DFT results

According to transition-state theory on optB88-vdW//r²SCAN+rVV10, the reaction O-H* + HfCl4 → O-HfCl3* + HCl at a full inhibitor layer of CF3C2H4SH (bound by CF3C2H4SH + OH* → C3H4SF3* + H2O; 3.3 per nm²) on amorphous HfO2 with 6.7 OH per nm² (1.19 nm² cell, gas at 10 Pa) (remark: not checked against measurements; one patch of a glass that a learned potential made; the separated products may be too high; with estimated vibrations) has an Arrhenius-form activation energy for release of the gaseous product from the surface at 250 °C of 0.35 eV and a log10 of the desorption rate constant of the gaseous product in s⁻¹ at 250 °C of 10.8.
According to transition-state theory on rev-vdW-DF2//r²SCAN+rVV10, the reaction MoOCl(μ-O)* + H2 → MoHO(μ-O)* + HCl on Si(100)-(2×1), with one H on each dimer atom, carrying the product of Si-H* + MoO2Cl2 → Si-MoO2Cl* + HCl (with one of its O inserted into a bond of the surface) (1.18 nm² cell, gas at 10 Pa) (remark: not checked against measurements; the precursor's own reaction is doubtful) has an Arrhenius-form activation energy for release of the gaseous product from the surface at 250 °C of 0.62 eV and a log10 of the desorption rate constant of the gaseous product in s⁻¹ at 250 °C of 10.2.
According to transition-state theory on r²SCAN+rVV10, the reaction [C2H5S2]* + Ru(tmm)(CO)3 → [C2H5S2]Ru(tmm)(CO)2* + CO (Ru(tmm)(CO)3 = tricarbonyl(trimethylenemethane)ruthenium) at a full inhibitor layer of 1,2-ethanedithiol (bound by ethanedithiol + NH2* → C2H5S2* + NH3; 3.4 per nm²) on amorphous Si3N4 with 4.3 NH2 and 4.3 NH per nm² (1.16 nm² cell, gas at 10 Pa) (remark: not checked against measurements; its edge-sharing tetrahedra may be unusually reactive; one patch of a glass that a learned potential made; the reference layer relaxed to a lower form; the slab has a lower form; with estimated vibrations) has an Arrhenius-form activation energy for release of the gaseous product from the surface at 250 °C of 0.13 eV, a log10 of the pre-exponential factor for product desorption in s⁻¹ at 250 °C of 14.2 and a log10 of the desorption rate constant of the gaseous product in s⁻¹ at 250 °C of 13.0.
At the transition-state theory on HSE06-D3(BJ)//r²SCAN+rVV10 level, the reaction Co(C5H5)* + H2 → CoH* + CpH on amorphous SiO2 with 4.1 OH per nm², carrying the product of O-H* + CoCp2 → O-Co(C5H5)* + CpH (1.45 nm² cell, gas at 10 Pa) (remark: not checked against measurements; one patch of a glass that a learned potential made; the precursor's own reaction is doubtful; the slab has a lower form) shows an Arrhenius-form activation energy for release of the gaseous product from the surface at 250 °C of 1.14 eV and a log10 of the desorption rate constant of the gaseous product in s⁻¹ at 250 °C of 7.6.
According to transition-state theory on rev-vdW-DF2//r²SCAN+rVV10, the reaction [C8H17O3P]H* + MoCl5 → [C8H17O3P]MoCl4* + HCl at a full inhibitor layer of octylphosphonic acid (bound by OctPO3H2 → PC8H18O3* + ½ H2; 5.0 per nm²) on bare TiN(100) (1.78 nm² cell, gas at 10 Pa) (remark: not checked against measurements; with estimated vibrations) has an Arrhenius-form activation energy for release of the gaseous product from the surface at 400 °C of 0.53 eV and a log10 of the desorption rate constant of the gaseous product in s⁻¹ at 400 °C of 12.7.
According to transition-state theory on rev-vdW-DF2//r²SCAN+rVV10, the reaction O-H* + MoO2Br2 → O-MoO2Br* + HBr on disordered RuO2 layer on Ru(0001), with 3.8 OH per nm² (a model of ruthenium's native oxide) (1.57 nm² cell, gas at 10 Pa) (remark: not checked against measurements; its electronic state is in doubt; one patch of a glass that a learned potential made; the product isn't quite the equation's) has an Arrhenius-form activation energy for release of the gaseous product from the surface at 250 °C of 0.48 eV and a log10 of the desorption rate constant of the gaseous product in s⁻¹ at 250 °C of 10.1.